[r²SCAN+rVV10] Hf0.59Ti0.24Ta0.17O2.08 glass (remark: a learned potential made the glass; this method failed its lab check; its conductivities tend to be low): 100 K thermal conductivity by the Allen-Feldman (AF) method = 0.390 W/(m·K), 150 K thermal conductivity by the Allen-Feldman (AF) method = 0.553 W/(m·K), 200 K thermal conductivity by the Allen-Feldman (AF) method = 0.680 W/(m·K), 250 K thermal conductivity by the Allen-Feldman (AF) method = 0.775 W/(m·K), 400 K thermal conductivity by the Allen-Feldman (AF) method = 0.932 W/(m·K), 500 K thermal conductivity by the Allen-Feldman (AF) method = 0.983 W/(m·K)
[r²SCAN+rVV10] Te0.49As0.21Ge0.15Se0.15 glass (remark: a learned potential made the glass; this method failed its lab check; its conductivities tend to be low): 100 K thermal conductivity by the Allen-Feldman (AF) method = 0.120 W/(m·K), 150 K thermal conductivity by the Allen-Feldman (AF) method = 0.124 W/(m·K), 200 K thermal conductivity by the Allen-Feldman (AF) method = 0.126 W/(m·K), 250 K thermal conductivity by the Allen-Feldman (AF) method = 0.127 W/(m·K), 400 K thermal conductivity by the Allen-Feldman (AF) method = 0.128 W/(m·K), 500 K thermal conductivity by the Allen-Feldman (AF) method = 0.128 W/(m·K)
[r²SCAN+rVV10] hafnium aluminum oxynitride glass (Al/(Hf+Al) = 0.24, N/(N+O) = 0.5) (remark: a learned potential made the glass; this method failed its lab check; its conductivities tend to be low): 100 K thermal conductivity by the Allen-Feldman (AF) method = 0.366 W/(m·K), 150 K thermal conductivity by the Allen-Feldman (AF) method = 0.507 W/(m·K), 200 K thermal conductivity by the Allen-Feldman (AF) method = 0.624 W/(m·K), 250 K thermal conductivity by the Allen-Feldman (AF) method = 0.714 W/(m·K), 400 K thermal conductivity by the Allen-Feldman (AF) method = 0.868 W/(m·K), 500 K thermal conductivity by the Allen-Feldman (AF) method = 0.917 W/(m·K)
[r²SCAN+rVV10] amorphous Ag11Se60S29 (remark: a learned potential made the glass; this method failed its lab check; its conductivities tend to be low): 600 K thermal conductivity by the Allen-Feldman (AF) method = 0.151 W/(m·K)
[r²SCAN+rVV10] Si0.3Sn0.27Ga0.23In0.2O1.78 glass (remark: a learned potential made the glass; this method failed its lab check; its conductivities tend to be low): 100 K thermal conductivity by the Allen-Feldman (AF) method = 0.385 W/(m·K), 150 K thermal conductivity by the Allen-Feldman (AF) method = 0.504 W/(m·K), 200 K thermal conductivity by the Allen-Feldman (AF) method = 0.583 W/(m·K), 250 K thermal conductivity by the Allen-Feldman (AF) method = 0.638 W/(m·K), 400 K thermal conductivity by the Allen-Feldman (AF) method = 0.725 W/(m·K), 500 K thermal conductivity by the Allen-Feldman (AF) method = 0.754 W/(m·K)
[r²SCAN+rVV10] As0.36S0.36Ga0.28 glass (remark: a learned potential made the glass; this method failed its lab check; its conductivities tend to be low): 100 K thermal conductivity by the Allen-Feldman (AF) method = 0.194 W/(m·K), 150 K thermal conductivity by the Allen-Feldman (AF) method = 0.216 W/(m·K), 200 K thermal conductivity by the Allen-Feldman (AF) method = 0.226 W/(m·K), 250 K thermal conductivity by the Allen-Feldman (AF) method = 0.232 W/(m·K), 400 K thermal conductivity by the Allen-Feldman (AF) method = 0.239 W/(m·K), 500 K thermal conductivity by the Allen-Feldman (AF) method = 0.241 W/(m·K)
[r²SCAN+rVV10] Te0.57Ge0.37Ga0.06 glass (remark: a learned potential made the glass; this method failed its lab check; its conductivities tend to be low): 100 K thermal conductivity by the Allen-Feldman (AF) method = 0.149 W/(m·K), 150 K thermal conductivity by the Allen-Feldman (AF) method = 0.156 W/(m·K), 200 K thermal conductivity by the Allen-Feldman (AF) method = 0.158 W/(m·K), 250 K thermal conductivity by the Allen-Feldman (AF) method = 0.159 W/(m·K), 400 K thermal conductivity by the Allen-Feldman (AF) method = 0.161 W/(m·K), 500 K thermal conductivity by the Allen-Feldman (AF) method = 0.161 W/(m·K)
[r²SCAN+rVV10] amorphous Zr77Nb23 oxide (remark: a learned potential made the glass; this method failed its lab check; its conductivities tend to be low): 100 K thermal conductivity by the Allen-Feldman (AF) method = 0.483 W/(m·K), 150 K thermal conductivity by the Allen-Feldman (AF) method = 0.685 W/(m·K), 200 K thermal conductivity by the Allen-Feldman (AF) method = 0.830 W/(m·K), 250 K thermal conductivity by the Allen-Feldman (AF) method = 0.933 W/(m·K), 400 K thermal conductivity by the Allen-Feldman (AF) method = 1.10 W/(m·K), 500 K thermal conductivity by the Allen-Feldman (AF) method = 1.15 W/(m·K)
[r²SCAN+rVV10] amorphous Si70C17B13 at 2.314 g/cm³ (remark: a learned potential made the glass; this method failed its lab check; its conductivities tend to be low): 100 K thermal conductivity by the Allen-Feldman (AF) method = 0.419 W/(m·K), 150 K thermal conductivity by the Allen-Feldman (AF) method = 0.578 W/(m·K), 200 K thermal conductivity by the Allen-Feldman (AF) method = 0.673 W/(m·K), 250 K thermal conductivity by the Allen-Feldman (AF) method = 0.730 W/(m·K), 400 K thermal conductivity by the Allen-Feldman (AF) method = 0.807 W/(m·K), 500 K thermal conductivity by the Allen-Feldman (AF) method = 0.828 W/(m·K)
[r²SCAN+rVV10] Te0.85Sn0.08S0.07 glass (remark: a learned potential made the glass; this method failed its lab check; its conductivities tend to be low): 100 K thermal conductivity by the Allen-Feldman (AF) method = 0.140 W/(m·K), 150 K thermal conductivity by the Allen-Feldman (AF) method = 0.144 W/(m·K), 200 K thermal conductivity by the Allen-Feldman (AF) method = 0.146 W/(m·K), 250 K thermal conductivity by the Allen-Feldman (AF) method = 0.147 W/(m·K), 400 K thermal conductivity by the Allen-Feldman (AF) method = 0.148 W/(m·K), 500 K thermal conductivity by the Allen-Feldman (AF) method = 0.148 W/(m·K)
[r²SCAN+rVV10] amorphous Si59Sr24La17 oxynitride with 34% N (remark: a learned potential made the glass; this method failed its lab check; its conductivities tend to be low): 100 K thermal conductivity by the Allen-Feldman (AF) method = 0.344 W/(m·K), 150 K thermal conductivity by the Allen-Feldman (AF) method = 0.458 W/(m·K), 200 K thermal conductivity by the Allen-Feldman (AF) method = 0.537 W/(m·K), 250 K thermal conductivity by the Allen-Feldman (AF) method = 0.595 W/(m·K), 400 K thermal conductivity by the Allen-Feldman (AF) method = 0.696 W/(m·K), 500 K thermal conductivity by the Allen-Feldman (AF) method = 0.731 W/(m·K)
[r²SCAN+rVV10] amorphous N54Si46 at 2.994 g/cm³ (remark: a learned potential made the glass; this method failed its lab check; its conductivities tend to be low): 100 K thermal conductivity by the Allen-Feldman (AF) method = 0.527 W/(m·K), 150 K thermal conductivity by the Allen-Feldman (AF) method = 0.861 W/(m·K), 200 K thermal conductivity by the Allen-Feldman (AF) method = 1.12 W/(m·K), 250 K thermal conductivity by the Allen-Feldman (AF) method = 1.30 W/(m·K), 400 K thermal conductivity by the Allen-Feldman (AF) method = 1.63 W/(m·K), 500 K thermal conductivity by the Allen-Feldman (AF) method = 1.74 W/(m·K)
[r²SCAN+rVV10] In0.58Si0.25Mg0.17O1.54 glass (remark: a learned potential made the glass; this method failed its lab check; its conductivities tend to be low): 100 K thermal conductivity by the Allen-Feldman (AF) method = 0.385 W/(m·K), 150 K thermal conductivity by the Allen-Feldman (AF) method = 0.512 W/(m·K), 200 K thermal conductivity by the Allen-Feldman (AF) method = 0.599 W/(m·K), 250 K thermal conductivity by the Allen-Feldman (AF) method = 0.659 W/(m·K), 400 K thermal conductivity by the Allen-Feldman (AF) method = 0.754 W/(m·K), 500 K thermal conductivity by the Allen-Feldman (AF) method = 0.783 W/(m·K)
[r²SCAN+rVV10] Si0.37La0.36Hf0.27O1.82 glass (remark: a learned potential made the glass; this method failed its lab check; its conductivities tend to be low): 100 K thermal conductivity by the Allen-Feldman (AF) method = 0.345 W/(m·K), 150 K thermal conductivity by the Allen-Feldman (AF) method = 0.455 W/(m·K), 200 K thermal conductivity by the Allen-Feldman (AF) method = 0.532 W/(m·K), 250 K thermal conductivity by the Allen-Feldman (AF) method = 0.587 W/(m·K), 400 K thermal conductivity by the Allen-Feldman (AF) method = 0.678 W/(m·K), 500 K thermal conductivity by the Allen-Feldman (AF) method = 0.709 W/(m·K)
[r²SCAN+rVV10] Zr0.54Ta0.27Ti0.19O2.13 glass (remark: a learned potential made the glass; this method failed its lab check; its conductivities tend to be low): 100 K thermal conductivity by the Allen-Feldman (AF) method = 0.431 W/(m·K), 150 K thermal conductivity by the Allen-Feldman (AF) method = 0.611 W/(m·K), 200 K thermal conductivity by the Allen-Feldman (AF) method = 0.744 W/(m·K), 250 K thermal conductivity by the Allen-Feldman (AF) method = 0.841 W/(m·K), 400 K thermal conductivity by the Allen-Feldman (AF) method = 0.998 W/(m·K), 500 K thermal conductivity by the Allen-Feldman (AF) method = 1.05 W/(m·K)
[r²SCAN+rVV10] silicon yttrium oxynitride glass (Y/(Si+Y) = 0.23, N/(N+O) = 0.17) (remark: a learned potential made the glass; this method failed its lab check; its conductivities tend to be low): 600 K thermal conductivity by the Allen-Feldman (AF) method = 0.989 W/(m·K)